Calculations on TiTaZnC [R3m] with PBEsol+DMFT yield a theoretical bandgap energy of 0.00 eV.